DFT results

Crystal; Space group; Functional; Remark; Shortest distance from Ba to its first shell of neighbours [Å]; Longest distance from Ba to its first shell of neighbours [Å]
Ba2InTe4; P21/m; r2SCAN; -; 3.557; 4.247
Cs2BaPb2Te4; C2/m; HSE06; -; 3.471; 3.500
Ba2CdN2; I4/mmm; r2SCAN; doubtful; 2.611; 2.611